First-principles data

formula	space group	system	method	remark	result
Ti2GeWC4	Cm	-	HSE06	-	average DOS within approximately ±0.4 eV of the Fermi level 0.251 states/eV per atom
Sc4RhInGa2	R-3m	(11-20) surface, 4.7 Å film	HSE06	-	work function φ 3.4 eV
trigonal W3VS4Se4	#156	neutral vacancy on the W sublattice (v_W) (next to 6 Se), 36-atom cell, μ_i = μ_i(pure element)	MACE-MPA-0 (machine-learned potential)	doubtful: it includes the strain energy of another functional's geometry	energy of formation 2.9 eV
tetragonal Mg2RhAu	#123	(110)-oriented surface, t_film = 6.9 Å	r2SCAN	-	average nearest-neighbour interatomic distance 2.687 angstrom; film thickness t from the outermost nuclear positions 4.639 angstrom; closest atom–atom distance 2.595 angstrom
trigonal RbFeS2O8	#147	-	LDA	not the ground state	highest spin moment of any atom 4.146 μ_B
tetragonal HfTiNbSn	#99	-	PET-OMat-S (machine-learned potential)	-	lowest q = 0 optical phonon frequency ν_opt (minus sign if imaginary) 119.0 cm⁻¹
tetragonal Sc4AgZn	#123	(110)-oriented surface, t_film = 9.2 Å	LDA	doubtful: it includes the strain energy of another functional's geometry	surface formation energy 1.2 J m⁻²
W2Cr2CN3	P-6m2	neutral C interstitial, 32-atom cell	HSEsol	-	average DOS within approximately ±0.4 eV of the Fermi level 0.360 states/eV per atom
trigonal ordered Hf1.5Zr0.5BiP	#156	(11-20)-oriented surface, t_film = 3.8 Å	HSE06	doubtful: it includes the strain energy of another functional's geometry	surface formation energy 1.1 J m⁻²
tetragonal Fe4Pt	#87	(110)-oriented surface, t_film = 13.8 Å	PBEsol	-	average DOS within approximately ±0.2 eV of the Fermi level 0.891 states/eV per atom; spin polarization P close to the Fermi level -45.81 %; highest spin moment of any atom 2.970 μ_B
orthorhombic Sc4ZrNi2Bi	#69	Sb-on-Bi substitution (Sb_Bi), 1 in every 4 substituted	mBEEF	doubtful: it includes the strain energy of another functional's geometry	ΔE_sub -0.6 eV
SrZn2In	R3m	(11-20) surface, 6.6 Å film	HSE06	-	calculated band gap E_g 0.0 eV